Simulation summary

Formula	System	Theory	Remark	Result
H$_2$SO$_5$-mediated oxidation of the SiGe model compound SiH(GeH$_3$)$_2$–H at the Si–H bond in water	3 further explicit waters, etchant at 1 mol/L, its parts already together, one-step oxidation	PBE0-D3(BJ)/SMD//B3LYP-D4	this method missed its lab check	Gibbs free energy of the reactant complex relative to the separated reactants at 25 °C 32.1 kJ/mol; Gibbs free energy of activation from the separated reactants, Si–O and H–O forming, Si–H and O–O breaking, H transferred, T = 25 °C 101.2 kJ/mol; Gibbs free energy of the product complex relative to the separated reactants at 25 °C -396.2 kJ/mol
the aqueous cleavage of the Si-H bond of SiH(GeH3)2-H (a cluster model of SiGe) by water (helped by NH3)	3 further explicit waters, etchant at 1 mol/L, associative path	PBE0-D3(BJ)/SMD//B3LYP-D4	this method missed its lab check	Gibbs free energy of the reactant complex relative to the separated reactants at 25 °C 27.4 kJ/mol; activation free energy ΔG‡ from the isolated reactants to TS1 at 25 °C (H transfer with formation of the Si-O bond) 75.6 kJ/mol; Gibbs free energy of the first intermediate (adduct) relative to the separated reactants at 25 °C 60.3 kJ/mol; Gibbs free energy of the second intermediate (bond cleaved, new group on the central atom) relative to the separated reactants at 25 °C 91.3 kJ/mol; Gibbs free energy of the product complex relative to the separated reactants at 25 °C -28.8 kJ/mol
the aqueous cleavage of the Si-H bond of SiH(GeH3)(OH)-H (a cluster model of SiGe) by F⁻	3 further explicit waters, etchant at 1 mol/L, associative path	LC-ωPBE-D3(BJ)/SMD//B3LYP-D4	this method missed its lab check	Gibbs free energy of the reactant complex relative to the separated reactants at 25 °C 15.2 kJ/mol; Gibbs free energy of the first intermediate (adduct) relative to the separated reactants at 25 °C 36.7 kJ/mol; Gibbs free energy of the second intermediate (bond cleaved, new group on the central atom) relative to the separated reactants at 25 °C 87.3 kJ/mol; free energy of the third transition state (2 hydrogen transfers) relative to the isolated reactants at 25 °C 89.8 kJ/mol; Gibbs free energy of the product complex relative to the separated reactants at 25 °C -35.9 kJ/mol
wet-chemical scission of the zirconium silicate model compound Zr(OH)$_3$–OSi(OH)$_3$ at its Zr–O bond by aqueous H$_2$O$_2$ along a pathway that conserves the O–O bond	3 further explicit waters, etchant at 1 mol/L, a path on which the metal first binds the new group	r2SCAN-D4/SMD//B3LYP-D4	this method missed its lab check; includes the metal's uptake of water; the metal may hold too few waters; forms with a further bridge, which can be much lower, were left out	Gibbs free energy of the reactant complex relative to the separated reactants at 25 °C -42.0 kJ/mol; free energy of the third transition state (2 hydrogen transfers) relative to the isolated reactants at 25 °C -47.4 kJ/mol
the aqueous cleavage of the Si-Ge bond of Si(GeH3)(OH)2-GeH3 (a cluster model of SiGe) by F⁻	2 further explicit waters, etchant at 1 mol/L, associative path	ωB97M-V/SMD//B3LYP-D4	this method missed its lab check	Gibbs free energy of the reactant complex relative to the separated reactants at 25 °C 0.3 kJ/mol; ΔG‡(TS1) vs. separated reactants (Si–F formation, 25 °C) 18.7 kJ/mol; Gibbs free energy of the first intermediate (adduct) relative to the separated reactants at 25 °C 6.1 kJ/mol; Gibbs free energy of TS2 (Si–Ge bond cleavage) relative to the separated reactants at 25 °C 8.6 kJ/mol; Gibbs free energy of the second intermediate (bond cleaved, new group on the central atom) relative to the separated reactants at 25 °C -10.9 kJ/mol; G$_{rel}$ of the 3rd TS (H transfer, T = 25 °C, zero at separated reactants) 0.5 kJ/mol
the aqueous cleavage of the Si-O bond of Si(OH)2F-OSi(OH)3 (a cluster model of SiO2) by HF	6 further explicit waters, etchant at 1 mol/L, associative path	LC-ωPBE-D3(BJ)/SMD//B3LYP-D4	this method missed its lab check	Gibbs free energy of the reactant complex relative to the separated reactants at 25 °C 9.8 kJ/mol; ΔG‡(TS1) vs. separated reactants (Si–F formation, 25 °C) 35.5 kJ/mol; Gibbs free energy of the first intermediate (adduct) relative to the separated reactants at 25 °C 11.1 kJ/mol; ΔG‡(TS2, H transfer) measured from the separated reactants at 25 °C 37.0 kJ/mol; relative Gibbs energy of the adduct INT2 (25 °C, separated reactants as zero) 38.0 kJ/mol; G$_{rel}$ of the 3rd TS (Si-O bond-breaking step, T = 25 °C, zero at isolated reactants) 41.3 kJ/mol
hydrolysis of the B-O bond in B(OH)$_2$-OSi(OH)$_3$ (a borosilicate glass cluster model) by water in aqueous solution	4 further explicit waters, in pure water, associative path	ωB97M-V/SMD//B3LYP-D4	this method missed its lab check	Gibbs free energy of the reactant complex relative to the separated reactants at 25 °C 9.1 kJ/mol; ΔG‡(TS1) vs. separated reactants (B–O formation, 25 °C) 36.2 kJ/mol; Gibbs free energy of the first intermediate (adduct) relative to the separated reactants at 25 °C 29.0 kJ/mol; relative Gibbs energy of the adduct INT2 (25 °C, separated reactants as zero) 51.3 kJ/mol; free energy of TS3 with respect to the isolated reactants at 25 °C for B–O bond cleavage with 2 hydrogen transfers 55.9 kJ/mol; Gibbs free energy of the product complex relative to the separated reactants at 25 °C 14.1 kJ/mol
aqueous cleavage of the Si-H bond of SiH2(NH2)-H (a cluster model of hydrogen-rich nitride or polysilazane) by HF	3 further explicit waters, etchant at 1 mol/L, associative path	DLPNO-CCSD(T)/CBS//B3LYP-D4 plus ωB97M-V/SMD solvation	this method missed its lab check	Gibbs free energy of the reactant complex relative to the separated reactants at 25 °C 12.5 kJ/mol; ΔG‡(TS1) vs. separated reactants (Si–F formation, 25 °C) 27.4 kJ/mol; Gibbs free energy of the first intermediate (adduct) relative to the separated reactants at 25 °C -46.8 kJ/mol; ΔG$_{TS2}$ relative to the free reactants (Si-O bond forming, T = 25 °C) 2.7 kJ/mol; relative Gibbs energy of the adduct INT2 (25 °C, separated reactants as zero) 1.1 kJ/mol; Gibbs energy of the third transition state relative to the separated reactants (Si-H breaks and 3 H transfers, 25 °C) 66.7 kJ/mol